First-principles data

[HSE06] orthorhombic K3InBr2Cl2 (space group Cmmm, orthorhombic): calculated band gap = 4.01 eV
[r2SCAN+D3] trigonal CaHfBr6 (space group P-31m, trigonal): magnetic moment = 0.00 μB per atom
[r2SCAN+rVV10] trigonal BaZr2S3 (space group P-3m1, trigonal): density = 5.41 g/cm³, energy above competing phases = 235 meV/atom, cohesive energy = 5.76 eV/atom, states at Fermi level = 0.50 per eV per atom
[r2SCAN] rhombohedral Na5Sr4Nb7O24 (space group R3, rhombohedral): electronic permittivity = 4.47, lowest optical vibration at Γ = -14 cm⁻¹, highest vibration at Γ, with the longitudinal shift = 893 cm⁻¹
[r2SCAN, for one domain at 0 K] KCaIrH6 (space group F-43m): size of the longitudinal piezoelectric coefficient d along c = 0.0 pC/N
[HSE06] thortveitite-type scandium pyrogermanate: calculated band gap = 6.37 eV
[PBEsol with the coupling to phonons] tetragonal TlInPb2 (space group P4/mmm, tetragonal): Sommerfeld coefficient γ = 9.83 mJ/(mol K²)
[r2SCAN] tetragonal Ba4GeTe2 (space group I-42d, tetragonal): Debye mean of the sound speeds = 1.94 km/s, highest sound speed in any direction = 3.38 km/s, lowest sound speed in any direction = 1.47 km/s, acoustic impedance of a polycrystal = 15.8 MRayl, least lattice thermal conductivity at 300 K by Cahill's model = 0.31 W/(m K)